First-principles data

With HSE, we obtain for a Br interstitial defect in O-Si glass (33.3 at.% Si, balance O) (remark: this method failed its lab check; a learned potential made the glass; HSE06 spreads holes too much in silica) a σ of ε(+1/0) − E_VBM over sites of 0.30 eV and a σ of ε(0/-1) − E_VBM over sites of 0.19 eV.

With HSE, we obtain for a Ge dopant on an Al site in O-Al-Hf glass (25 at.% Al and 12.5 at.% Hf, balance O) (remark: this method failed its lab check; a learned potential made the glass) a σ of ε(+1/0) − E_VBM over sites of 0.38 eV, a σ of ε(0/-1) − E_VBM over sites of 0.38 eV and a σ of ε(+1/-1) − E_VBM over sites of 0.18 eV.

Calculations on F on N's site in amorphous Al3O3N with HSE (remark: this method failed its lab check in oxides; a learned potential made the glass; the carrier often lies away from the defect) yield a σ of ε(0/-1) − E_VBM over sites of 0.26 eV.

Calculations on a Cl dopant on an O site in O-Zr-Al glass (18.2 at.% Zr and 18.2 at.% Al, balance O) with HSE (remark: this method failed its lab check; a learned potential made the glass; the carrier often lies away from the defect) yield a σ of ε(+1/0) − E_VBM over sites of 0.33 eV, a σ of ε(0/-1) − E_VBM over sites of 0.18 eV and a σ of ε(+1/-1) − E_VBM over sites of 0.17 eV.